Simulation summary

Crystal; Space group; Method; Average volume per atom [Å^3/atom]
CoFe2Se4; C2/m; DFT-r2SCAN; 19.9